First-principles data

diamond(100)-(2×1), with one F on each dimer atom, etch step F(g) → F (on the site's own C), with the surface's C-C parted (the first reaction of F• near the C-C back bond of (*C)2(*CF)CF), 1.01 nm² cell by HSE06-D3(BJ)//r²SCAN+rVV10 (remark: this method missed its lab check on barriers; another bond may react more easily; semilocal DFT tends to lower or remove radicals' barriers) -> barrier height measured from the adsorbed state 2.82 eV, saddle-point energy relative to the separated reactants 2.80 eV, reverse barrier 1.30 eV
amorphous InGaZnO₄ with 6.9 OH/nm², band of the O-H stretch of hydrogen-bonded OH bonded to Ga and In (one mode per cell) at the reacting site before the step O-H* + O-SiMe2(NMe2)* → (O)2SiMe2* + HNMe2 (earlier: SiMe2(NMe2)2 binds at O-H and loses NMe2 as HNMe2), 1.2 nm² cell by rev-vdW-DF2 (remark: such values missed their lab check in r2SCAN+rVV10; one small patch, and a learned potential made the glass) -> ω_harm 2365 1/cm
bare monoclinic-phase HfO₂ (-111) substrate, Al atom (bonded to O and 2 C, and to O of the surface) of intact adsorbed AlMe2(OiPr), coverage 0.76 per nm² by HSE06 ΔSCF on r²SCAN+rVV10 geometries (remark: not checked against measurements) -> ΔE_b(Al 2p3/2) relative to the Al site with bonds to O and 2 C in an isolated Me2Al(OiPr) molecule -1.21 eV
aqueous conversion of [Cd(H2PO4)2(H2O)4] (octahedral, singlet, ligand bound by 2 phosphoryl O, protonated at phosphoryl O ×4) to [Cd(H2PO4)2(H2O)3] (trigonal bipyramidal, singlet, ligand bound by 2 phosphoryl O, protonated at phosphoryl O ×4), balanced by liquid water; ligand, in any protonation state: phosphate by PBE0-D3(BJ)/SMD//B3LYP-D4 with no outer waters (remark: not checked against measurements) -> standard-state Gibbs free energy change (25 °C) 6.0 kJ mol⁻¹
gaseous AsH2(vinyl), name: vinylarsine by G0W0@ωB97X-D3(BJ)//ωB97X-D3(BJ) -> vertical ionization energy from occupied level 1 (counted from the HOMO, degenerate levels as one) 9.8 eV, vertical ionization energy from occupied level 2 (counted from the HOMO, degenerate levels as one) 10.4 eV, vertical ionization energy from occupied level 3 (counted from the HOMO, degenerate levels as one) 12.0 eV, vertical ionization energy from occupied level 4 (counted from the HOMO, degenerate levels as one) 13.1 eV, vertical ionization energy from occupied level 5 (counted from the HOMO, degenerate levels as one) 14.4 eV, vertical ionization energy from occupied level 6 (counted from the HOMO, degenerate levels as one) 16.1 eV
single B atom inserted into amorphous WSi₂, mean over cells, without zero-point energy by DFT-r2SCAN (remark: not checked against measurements; for H in metallic glasses such barriers are mostly above the measured ones; a learned potential made the glass) -> apparent activation energy of permeation per atom, α-rhombohedral B reference 1.85 eV
otherwise hydrogen-covered (110) surface of silicon, reaction Si(SiH3)4(g) → Si(SiH3)3* + SiH3* (dissociative adsorption) at two bonded surface atoms (bare Si and bare Si), 1.25 nm² cell by r²SCAN+rVV10 (remark: so low a frequency is only rough) -> lower limit of the transition-state imaginary vibrational frequency 108 1/cm
the aqueous cleavage of the Si-N bond of SiF3-NHSi(NH2)3 (a cluster model of silicon nitride) by water (helped by H3PO4), 3 further explicit waters, etchant at 1 mol/L, associative path by r²SCAN-D4/SMD//B3LYP-D4 (remark: this method missed its lab check; ωB97M-V's Si-N barriers are far below those from measured etch rates) -> ΔG‡ at 25 °C (maximum rise in G from the reactants or any prior minimum) 16.9 kJ mol⁻¹, log10 of the pseudo-first-order Eyring rate constant per bond in s⁻¹ at 25 °C and 1 mol/L etchant 9.8
AlI₃(ads) → AlI₂(ads) + I(ads) on Al-terminated Ni₂Al₃(10-11) by rev-vdW-DF2 (remark: it probably has a faster way to split) -> Al-I separation at the saddle point for the dissociating bond 3.53 angstrom, modulus of the imaginary harmonic frequency of the transition structure on a rigid slab 85 1/cm, net QTAIM charge on the adsorbate in the transition state -1.39 e, ZPE correction to E_a,fwd -0.01 eV
Ir(211) surface step CH₃OH(a) → CH₃O(a) + H(a) (1.6 MeCp/nm² preadsorbed), 1.82 nm² cell by optB88-vdW//rev-vdW-DF2 (remark: the same calculation in rev-vdW-DF2 missed its lab check on clean surfaces' barriers) -> E_TS − E_IS, with the adsorbed reactant as initial state 0.46 eV, E_TS − E(separately adsorbed products) 1.19 eV
α-cristobalite SiO2(101) with 4.9 single silanols per nm², reaction O-Ta(NMe2)4* + O3 → O-Ta(NMe2)3(NMeCH2-OOOH)* (oxidant's insertion; following O-H* + Ta(NMe2)5 → O-Ta(NMe2)4* + HNMe2; the grafted Ta is bonded to one O of the surface), 1.63 nm² cell by ωB97M-V//r²SCAN+rVV10 (remark: not checked against measurements; a higher saddle may lie on the way; a spin crossing wasn't calculated; one determinant describes ozone poorly) -> ΔE_TS with reactants at infinite separation as reference -0.70 eV, reverse activation energy from an intermediate 2.21 eV
reaction Ru(hfac)2(CO)2(g) + 17 H2(g) → Ru(s) + 6 CO(g) + 6 CH4(g) + 12 HF(g), hfac: hexafluoroacetylacetonate by RPBE//rev-vdW-DF2 (remark: this method missed its lab check, putting depositions too far uphill) -> reaction energy from total electronic energies -10.42 eV, reaction free energy ΔG(T = 200 °C, p_i = 1 bar for each gas) -14.87 eV, reaction free energy ΔG(T = 300 °C, p_i = 1 bar for each gas) -16.18 eV, reaction free energy ΔG(T = 400 °C, p_i = 1 bar for each gas) -17.43 eV
Ti–O bond cleavage in Ti(OH)₃-OTi(OH)₃ (a cluster model of TiO₂) by H₃PO₄ in aqueous solution, 1 further explicit water, etchant at 1 mol/L, an alternative to the lowest path found, a path on which the metal first binds the new group by r²SCAN-D4/SMD//B3LYP-D4 (remark: this method missed its lab check; the metal has fewer neighbors than in many solids, so may react far more easily than its film; the metal may hold too few waters; ωB97M-V's barriers on metals are below measured ones; forms with a further bridge, which can be much lower, were left out) -> ΔG‡ at 25 °C (maximum rise in G from the reactants or any prior minimum) 49.6 kJ mol⁻¹
hexagonal La₂O₃ in P-3m1, Co dopant on a La site (Co_La), net spin 5 μB at charge +3 and 6 μB at charge +2 by HISS (remark: the same atoms are lower as another defect; may be a broken-symmetry spin state; the spin is unsure; the host itself traps this carrier about as well; this method missed its lab check) -> (3+/2+) level relative to the valence band maximum 1.04 eV, (3+/2+) level's depth below the conduction band minimum 4.85 eV
AuAl₂ in Fm-3m, argon trapped by the gold vacancy by PBEsol on rescaled r²SCAN geometries (remark: not checked against measurements) -> log10 of the vacancy-to-host-atom ratio at which half of the argon is trapped at 100 °C -26.0, log10 of the vacancy-to-host-atom ratio at which half of the argon is trapped at 400 °C -15.2, log10 of the vacancy-to-host-atom ratio at which half of the argon is trapped at 800 °C -10.1
B–O bond breaking by HF₂⁻(aq) in the B(OH)₂-OSi(OH)₃ cluster model of borosilicate glass, 1 further explicit water, etchant at 1 mol/L, associative path by r²SCAN-D4/SMD//B3LYP-D4 (remark: this method missed its lab check; with so few waters the barrier may be far off) -> ΔG‡ at 25 °C (maximum rise in G from the reactants or any prior minimum) 45.2 kJ mol⁻¹, log10 of the pseudo-first-order Eyring rate constant per bond in s⁻¹ at 25 °C and 1 mol/L etchant 4.9